MS1 run on Ge2STe (space group Cc), neutral oxygen interstitial (O_i), 32 atoms per supercell, pure elements as reference (remark: doubtful: it includes the strain energy of another functional's geometry) finished: defect formation energy = -0.78 eV
DFT-PBEsol run on hexagonal Laves phase LuRe2(10-10) slab, film 13.8 angstroms in thickness finished: work function = 3.53 eV
DFT-HSE06 run on ZrI2, neutral iodine vacancy (V_I) (site 1 of 2) in a sheet, calculated in a cell of 36 atoms finished: ionization potential = 4.17 eV
DFT (LDA) run on KPbF2Br (space group Cmcm) (remark: doubtful) finished: hole mass (harmonic mean over directions) = 1.568 m_e